Formula  Case  Method  Remark  Result
amorphous SiO2 surface with an OH density of 4.1 nm⁻²  MoCl5 adsorbed on a full inhibitor layer of (3-aminopropyl)triethoxysilane (bound by APTES + H* → SiC7H18NO2* + C2H6O; 1.4 per nm²), less one molecule per cell,, supercell area of 1.45 nm²  transition-state theory on rev-vdW-DF2//r²SCAN+rVV10  not checked against measurements; one patch of a glass that a learned potential made; the slab has a lower form; with estimated vibrations  Arrhenius E_a for molecular desorption at 400 °C 1.26 eV; log10 of the molecular desorption rate constant in s⁻¹ at 250 °C 5.8; log10 of the molecular desorption rate constant in s⁻¹ at 400 °C 8.5; log10 of the molecular desorption rate constant in s⁻¹ at 550 °C 10.2
bare Ru(0001)  (cyclopentadienyl)tris(dimethylamido)hafnium adsorbed on a full inhibitor layer of benzenethiol (bound by PhSH → C6H5* + S* + ½ H2; 1.9 per nm²), less one molecule per cell,, 1.57 nm² cell  transition-state theory on optB88-vdW//r²SCAN+rVV10  not checked against measurements; with estimated vibrations  Arrhenius E_a for molecular desorption at 250 °C 1.92 eV; log10 of the molecular desorption rate constant in s⁻¹ at 150 °C 0.9; log10 of the molecular desorption rate constant in s⁻¹ at 250 °C 5.3; log10 of the molecular desorption rate constant in s⁻¹ at 350 °C 8.3
amorphous HfO2 surface with an OH density of 6.7 nm⁻²  HfCl4 adsorbed on a full inhibitor layer of ethanethiol (bound by EtSH + OH* → C2H5S* + H2O; 3.3 per nm²), supercell area of 1.19 nm²  transition-state theory on optB88-vdW//r²SCAN+rVV10  not checked against measurements; one patch of a glass that a learned potential made; with estimated vibrations  Arrhenius E_a for molecular desorption at 250 °C 1.36 eV; log10 of the molecular desorption rate constant in s⁻¹ at 150 °C 2.0; log10 of the molecular desorption rate constant in s⁻¹ at 250 °C 5.1; log10 of the molecular desorption rate constant in s⁻¹ at 350 °C 7.2
W(110) (clean surface)  bis(ethylcyclopentadienyl)ruthenium adsorbed on a full inhibitor layer of aniline (bound by aniline → C6H6N* + ½ H2; 2.0 per nm²), supercell area of 1.48 nm²  transition-state theory on rev-vdW-DF2//r²SCAN+rVV10  not checked against measurements; with estimated vibrations  Arrhenius E_a for molecular desorption at 250 °C 0.84 eV; log10 of the molecular desorption rate constant in s⁻¹ at 150 °C 8.2; log10 of the molecular desorption rate constant in s⁻¹ at 250 °C 10.2; log10 of the molecular desorption rate constant in s⁻¹ at 350 °C 11.4
TiN (100), bare  MoO2Cl2 adsorbed on a full inhibitor layer of 1,2,4-triazole (bound by triazole → C2H2N3* + ½ H2; 5.6 per nm²), less one molecule per cell,, supercell area of 1.78 nm²  transition-state theory on r²SCAN+rVV10  not checked against measurements; with estimated vibrations  Arrhenius E_a for molecular desorption at 400 °C 1.93 eV; base-10 logarithm of the Arrhenius A factor for non-dissociative desorption in s⁻¹ at 400 °C 19.1; log10 of the molecular desorption rate constant in s⁻¹ at 250 °C 0.5; log10 of the molecular desorption rate constant in s⁻¹ at 400 °C 4.7; log10 of the molecular desorption rate constant in s⁻¹ at 550 °C 7.3
amorphous TiO2 surface with an OH density of 4.1 nm⁻²  tricarbonyl(trimethylenemethane)ruthenium adsorbed on a full inhibitor layer of aniline (bound by aniline + OH* → C6H6N* + H2O; 2.7 per nm²), supercell area of 1.46 nm²  transition-state theory on HSE06-D3(BJ)//r²SCAN+rVV10  not checked against measurements; one patch of a glass that a learned potential made; with estimated vibrations  Arrhenius E_a for molecular desorption at 250 °C 0.86 eV; log10 of the molecular desorption rate constant in s⁻¹ at 150 °C 7.3; log10 of the molecular desorption rate constant in s⁻¹ at 250 °C 9.3; log10 of the molecular desorption rate constant in s⁻¹ at 350 °C 10.6
amorphous Al2O3 with 7.2 OH per nm², carrying the product of O-H* + RuO4 → O-RuO3(OH)*  H2 adsorbed, supercell area of 1.11 nm²  transition-state theory on r²SCAN+rVV10  not checked against measurements; one patch of a glass that a learned potential made; the slab has a lower form  Arrhenius E_a for molecular desorption at 250 °C 0.01 eV; base-10 logarithm of the Arrhenius A factor for non-dissociative desorption in s⁻¹ at 250 °C 13.0; log10 of the molecular desorption rate constant in s⁻¹ at 150 °C 12.8; log10 of the molecular desorption rate constant in s⁻¹ at 250 °C 12.9; log10 of the molecular desorption rate constant in s⁻¹ at 350 °C 12.9; log10 of the molecular desorption rate constant in s⁻¹ at 450 °C 12.9
amorphous Si3N4 with 4.3 NH2 and 4.3 NH per nm², carrying the product of N-H* + MoCl5 → N-MoCl4* + HCl  H2 adsorbed, 1.16 nm² cell  transition-state theory on optB88-vdW//r²SCAN+rVV10  not checked against measurements; one patch of a glass that a learned potential made; the precursor's own reaction is doubtful; the slab has a lower form  Arrhenius E_a for molecular desorption at 250 °C 0.02 eV; log10 of the molecular desorption rate constant in s⁻¹ at 150 °C 12.3; log10 of the molecular desorption rate constant in s⁻¹ at 250 °C 12.4; log10 of the molecular desorption rate constant in s⁻¹ at 350 °C 12.4; log10 of the molecular desorption rate constant in s⁻¹ at 450 °C 12.4
Mo(110) (clean surface)  GaCl3 adsorbed on a full inhibitor layer of aniline (bound by aniline → C6H6N* + ½ H2; 2.6 per nm²), supercell area of 1.54 nm²  transition-state theory on r²SCAN+rVV10  not checked against measurements; with estimated vibrations  Arrhenius E_a for molecular desorption at 250 °C 1.45 eV; base-10 logarithm of the Arrhenius A factor for non-dissociative desorption in s⁻¹ at 250 °C 17.2; log10 of the molecular desorption rate constant in s⁻¹ at 150 °C -0.1; log10 of the molecular desorption rate constant in s⁻¹ at 250 °C 3.2; log10 of the molecular desorption rate constant in s⁻¹ at 350 °C 5.5
amorphous Ta2O5 surface with an OH density of 4.7 nm⁻²  dichlorobis(cyclopentadienyl)hafnium adsorbed, supercell area of 1.27 nm²  transition-state theory on HSE06-D3(BJ)//r²SCAN+rVV10  not checked against measurements; one patch of a glass that a learned potential made; the slab has a lower form  Arrhenius E_a for molecular desorption at 250 °C 1.64 eV; log10 of the molecular desorption rate constant in s⁻¹ at 150 °C -1.3; log10 of the molecular desorption rate constant in s⁻¹ at 250 °C 2.5; log10 of the molecular desorption rate constant in s⁻¹ at 350 °C 5.0; log10 of the molecular desorption rate constant in s⁻¹ at 450 °C 6.8
hydroxylated m-ZrO2(-111), bridging OH coverage 4.5 nm⁻²  bis(ethylcyclopentadienyl)ruthenium adsorbed on a full inhibitor layer of acetic acid (bound by AcOH + OH* → C2H3O2* + H2O; 4.5 per nm²), less one molecule per cell,, supercell area of 1.33 nm²  transition-state theory on r²SCAN+rVV10  not checked against measurements; with estimated vibrations  Arrhenius E_a for molecular desorption at 250 °C 1.02 eV; base-10 logarithm of the Arrhenius A factor for non-dissociative desorption in s⁻¹ at 250 °C 18.2; log10 of the molecular desorption rate constant in s⁻¹ at 150 °C 6.0; log10 of the molecular desorption rate constant in s⁻¹ at 250 °C 8.4; log10 of the molecular desorption rate constant in s⁻¹ at 350 °C 10.0